First-principles data

With HISS + transition-state theory with a kT/h prefactor, we obtain for an O vacancy near the interface of monoclinic HfO2(001) on amorphous SiO2 (6.0 Å into the amorphous SiO2 from interface 1, total charge 0, reaction: Si-Si + HCl → Si-Cl + H-Si) (remark: one path at one site in one model; not checked against measurements) a base-10 logarithm of the reverse rate constant (s⁻¹) including zero-point energy at 125 °C of -13.0 and a base-10 logarithm of the reverse rate constant (s⁻¹) including zero-point energy at 400 °C of -2.2. Calculations on threefold-coordinated Si atom bonded to two Si and one O, close to the HfSiO4/Si(001) interface (0.6 Å into the Si from interface 2, the lower (001) face of Si against HfSiO4, total charge 0, reaction: Si-H + HF → Si-F + H2) with HISS + transition-state theory with a kT/h prefactor (remark: one path at one site in one model; an end point may not be fully relaxed; more than one step, with one saddle converged; HSE06 and r2SCAN have different tops; not checked against measurements) yield a base-10 logarithm of the reverse rate constant (s⁻¹) including zero-point energy at 125 °C of -10.2 and a base-10 logarithm of the reverse rate constant (s⁻¹) including zero-point energy at 400 °C of -0.5. Calculations on a Si dangling bond (backed by two O and one Si) near the interface of SiO2 on Si(110) (1.4 Å into the amorphous SiO2 from interface 1, total charge 0, reaction: among the atoms of Si• + H2S, a step that breaks S-H and forms Si-H) with LC-ωPBE + transition-state theory with a kT/h prefactor (remark: one path at one site in one model; a more direct path may be much lower; the products have a lower arrangement; not checked against measurements) yield a base-10 logarithm of the reverse rate constant (s⁻¹) including zero-point energy at 125 °C of 6.8 and a base-10 logarithm of the reverse rate constant (s⁻¹) including zero-point energy at 400 °C of 9.5. Calculations on a regular Si-O bond near the interface of HfO2 on Si(001) (0.1 Å into the Si from interface 2, the lower (001) face of Si against HfO2, total charge 0, reaction: Si-O + H2 → Si-H + H-O) with HISS + transition-state theory with a kT/h prefactor (remark: one path at one site in one model; the products have a lower arrangement; not checked against measurements) yield a base-10 logarithm of the reverse rate constant (s⁻¹) including zero-point energy at 125 °C of 3.7 and a base-10 logarithm of the reverse rate constant (s⁻¹) including zero-point energy at 400 °C of 7.7.